Task: estimate the r2SCAN ΔSCF result for an O atom (neighbours Zn at 1.88 Å (which has 4 O), Zn at 2.01 Å (5 O), In at 2.12 Å (6 O); 2.95 Å from the defect) at an O vacancy (charge +2; the missing O was bonded to 2 In and 1 Zn; nearest metals In at 2.1 Å, Zn at 2.4 Å, In at 3.0 Å, Zn at 3.0 Å and In at 3.2 Å) in amorphous indium-zinc oxide (2:1 In:Zn) (remark: not checked against measurements; a learned potential made the glass; includes a lasting rearrangement of the glass; without the cell's charged background, about 0.2 eV higher per unit of positive charge).
Answer: E$_{B}$(O 1s) − ⟨E$_{B}$(O 1s, defect-free film)⟩ -0.95 eV

Task: estimate the LAK on r2SCAN geometries result for an O atom (bonded to 2 Ga and 1 Zn; 3.12 Å from the defect) at an O vacancy (charge 0; the missing O was bonded to 2 Ga and 1 Zn; nearest metals Ga at 1.2 Å, Ga at 1.5 Å, Zn at 2.7 Å, Ga at 3.5 Å and Zn at 3.6 Å) in amorphous gallium-zinc oxide (2:1 Ga:Zn) (remark: such values missed their lab check; a learned potential made the glass; includes a lasting rearrangement of the glass).
Answer: C_Q(¹⁷O) 6.57 MHz

Q: What does HSE06 give for In-on-Al substitutional defect near the amorphous Al$_{2}$O$_{3}$/amorphous InGa$_{3}$Zn$_{2}$O$_{8}$ heterointerface (5.2 Å deep in the a-Al$_{2}$O$_{3}$ layer measured from interface 1, bonded to 6 O) (remark: one site in one model)?
A: The total spin magnetisation in charge state 0 is 0.00 Bohr magnetons, the nearest-neighbour distance of the In atom (In–O), q = 0 is 2.009 angstrom and the q$_{IAO}$(In), charge state 0 is 1.31 e.

Task: estimate the PBEsol on HSE06 geometries result for an O vacancy with added F (charge +1; 0.9 Å into the amorphous InGaZnO4 from the interface; nearest its centre are F at 0.0 Å, In at 2.1 Å and Zn at 2.1 Å) in a stack of non-crystalline HfO$_{2}$ layer over a non-crystalline InGaZnO$_{4}$ underlayer (remark: atoms' shifts narrowly missed their lab check; one small model of the interface; includes a wider rearrangement of the stack).
Answer: defect-induced O 1s BE shift without final-state effects (one atom 2.9 Å from the defect center, 2nd highest signed value of the 3 site types there) 0.22 eV, defect-induced initial-state O 1s binding-energy shift for one atom 2.9 Å from the defect center (highest value among 3 site types at that distance) 0.72 eV, defect-induced initial-state O 1s binding-energy shift for one atom 3.3 Å from the defect center (lower-valued of 2 site types at that distance) -0.25 eV, defect-induced initial-state O 1s binding-energy shift for one atom 3.3 Å from the defect center (higher-valued of 2 site types at that distance) -0.10 eV, initial-state In 3d binding energy shift due to the defect, for a single atom 3.3 Å from the defect centre -0.33 eV and initial-state Zn 2p binding energy shift due to the defect, for a single atom 3.4 Å from the defect centre -0.09 eV

Task: estimate the PBE0-D3(BJ)/SMD//B3LYP-D4 result for hydrolysis of the Si–O bond in the SiO$_{2}$ cluster model Si(OH)$_{2}$F-OSi(OH)$_{3}$ by H2O in aqueous solution (6 additional explicit water molecules, pure water, associative mechanism) (remark: this method missed its lab check).
Answer: relative free energy of the product complex (PC) at 25 °C, with the sum of the isolated reactants set to zero 3.9 kJ mol⁻¹

Q: What does PBEsol give for interstitial F in a stack of monoclinic ZrO2(010) between TiN(001) electrodes with 5.5 more O per nm² (2.4 Å inside the electrode from interface 1, 9.2×10¹³ per cm²) (remark: one site in one model; the defect moves or rebonds away from this site; another form of the defect shifts it differently; only its sign was checked against measurements)?
A: The ΔΦ$_{e}$, positive for increasing effective work function is -0.01 eV.

Task: estimate the r2SCAN on HSE06 geometries result for the Sc$_\text{Al}$-Ge$_\text{Al}$ associate in 2H-aluminium nitride (charge 0, spin 1/2, about C1 symmetry, nucleus: N with 2 Al at 1.84 to 1.86 Å, 1 Ge at 1.89 Å and 1 Sc at 2.08 Å, 1.89 Å from the atom with the most spin) (remark: this charge is never the stable one; the sign means little, as η is near 1).
Answer: e²Qq/h (¹⁴N) 1.90 MHz

Q: What does HSE06 give for Zr-on-Al substitutional defect near the amorphous ZrO$_{2}$/amorphous Al$_{2}$O$_{3}$ heterointerface (0.8 Å deep in the a-Al$_{2}$O$_{3}$ layer measured from interface 1, bonded to 5 O) (remark: one site in one model)?
A: The total spin magnetisation in charge state 0 is 1 Bohr magnetons, the nearest-neighbour distance of the Zr atom (Zr–O), q = 0 is 1.959 angstrom, the q$_{IAO}$(Zr), charge state 0 is 1.42 e and the Hirshfeld spin moment of the Zr atom carrying the most spin, charge state 0 is 0.46 Bohr magnetons.

Q: What does r2SCAN on HSE06 geometries give for the point defect Ir$_\text{Si}$ in 4H-carborundum (4H polytype, charge 0, spin 1/2, on the hexagonal site of Si, about Cs symmetry, nucleus: Si with 4 C at 1.88 to 1.90 Å, 3.1 Å from the atom with the most spin, mean of 2 alike)?
A: The Voronoi atomic spin population ρ is 0.007 electrons.

Task: estimate the PBEsol ΔSCF on r2SCAN+rVV10 geometries result for a surface O atom (bonded to H and Si, and to Al of the adsorbate; 0.1 Å below the adsorbate-free surface's top heavy atom) beside the adsorbed product of the step O-AlEt2* + O3 → O-AlEt(OOOEt)* (earlier: AlEt3 monomer binds at O-H and loses Et as C2H6) on (101) face of alpha-cristobalite SiO$_{2}$ carrying 4.9 hydroxyls per square nanometre as single silanols (at a coverage of 0.61/nm²) (remark: its lab check passed, but had no case like this; the product may have lower forms).
Answer: O 1s BE (vs. E$_{vac}$ of the adsorbate-free surface, one-point calibration to experiment) 539.79 eV and O 1s binding energy shift relative to the substrate peak 1.85 eV

Task: estimate the HSE06 result for the Ti$_\text{Hf}$-Si$_\text{Hf}$ associate in hafnium dioxide (Pca2$_{1}$) (most stable geometry for each charge state) (remark: not checked against measurements).
Answer: ε(-1/0) − E$_{v}$ 3.89 eV, dε(0/-1)/dP, referenced to the VBM 4 meV/GPa and shift per unit pressure of the (0/-1) trap depth measured from the conduction band edge, E$_{C}$ − E$_{T}$ 5 meV/GPa

Task: estimate the PW6B95-D3(BJ)//ωB97X-D3(BJ) result for the gas-phase protolysis TaH3Cp2 + PH3 → TaH3(PH2)Cp + CpH (remark: the same calculation in ωB97M-V missed its lab check on transition metals' reaction enthalpies).
Answer: ΔH of reaction at 298 K 215.1 kJ mol⁻¹

Q: What does r2SCAN give for an O atom (bonded to 1 In and 2 Ga at 1.83 to 2.15 Å) in amorphous indium-gallium oxide (2:1 In:Ga) (non-defective cell, melt-quench realization 5) (remark: such values missed their lab check; a learned potential made the glass; the sign means little, as η is near 1)?
A: The C_Q(¹⁷O) is -4.17 MHz and the asymmetry parameter η of the electric field gradient tensor is 0.91.

Task: estimate the collision-limit rate theory on ωB97M-V//ωB97X-D3(BJ) result for the vapor-phase conversion of AlF$_{3}$ and In(CH$_{3}$)$_{3}$ into Al(CH$_{3}$)F$_{2}$ and In(CH$_{3}$)$_{2}$F by exchange of ligands (remark: not checked against measurements; no saddle was found, and the real rate may be far lower; the pair may be trapped as a complex).
Answer: upper-bound log₁₀[k$_{∞}$(100 °C)/(cm³ molec⁻¹ s⁻¹)] -15.0, upper-bound log₁₀[k$_{∞}$(200 °C)/(cm³ molec⁻¹ s⁻¹)] -13.7, upper-bound log₁₀[k$_{∞}$(300 °C)/(cm³ molec⁻¹ s⁻¹)] -12.9 and upper-bound log₁₀[k$_{∞}$(400 °C)/(cm³ molec⁻¹ s⁻¹)] -12.3

Task: estimate the DD-r2SCAN result for the Li$_\text{i}$-Ca$_\text{Ga}$ associate in α-gallium(III) nitride (most stable geometry for each charge state) (remark: not checked against measurements).
Answer: minimum principal component of the elastic dipole tensor for q = 0 (positive = expansive) 17.1 eV, median of the three elastic dipole tensor eigenvalues for the defect with charge 0 (positive when the crystal tends to expand) 21.3 eV and largest principal value of the elastic dipole tensor in charge state 0 (positive for lattice expansion) 22.5 eV

Task: estimate the HSEsol result for the H$_\text{i}$-Zn$_\text{Al}$ associate in alpha-aluminium oxide (R$\bar{3}$c) (most stable geometry for each charge state) (remark: the supercell may bias an open shell's anisotropy; not checked against measurements).
Answer: lowest of the three principal elastic dipole components, charge +2, Fermi level pinned to the VBM (positive = lattice dilation) 11.5 eV, intermediate principal double-force moment of the defect (elastic dipole, positive = expansive), charge +2, Fermi level at the top of the valence band 13.9 eV and maximum eigenvalue of the elastic dipole tensor P$_{ij}$ for q = +2 and E$_{F}$ = E$_{VBM}$ (positive = expansive) 25.9 eV